Computed values

- C4Cd3Mg5 (P-43m): HISS (remark: doubtful: the cell and its end members may not have kept one structure) Mg2C–Cd2C mixing energy (Fm-3m endmembers as reference) -32.82 meV per atom
- C4Cd7Mg (P-43m): HISS (remark: doubtful: the cell and its end members may not have kept one structure) Mg2C–Cd2C mixing energy (Fm-3m endmembers as reference) -6.305 meV per atom